First-principles data

Rh<sub>2</sub>Ru<sub>3</sub>FeTi<sub>2</sub>B<sub>2</sub> (P2/m) by DFT (r2SCAN) -> shear modulus G 129 GPa, Young's modulus of elasticity 331 GPa
Al<sub>5</sub>Mn<sub>6</sub>Ti (Immm) by DFT (r2SCAN) -> max. atomic moment 3.37 μB, μ<sub>0M</sub> 1.24 T, magnitude of the spin polarisation of the Fermi-level density of states 33 %, min(E<sub>non</sub>-FM) − E<sub>FM</sub> 40 meV per magnetic atom
SeI<sub>3</sub> (C2/m) by hybrid DFT (HSE06) -> theoretical VBM–CBM gap 1.66 eV
Ni<sub>8</sub>Fe<sub>3</sub> (C2/m) by DFT (r2SCAN) -> net magnetic moment μ 1.31 Bohr magnetons per atom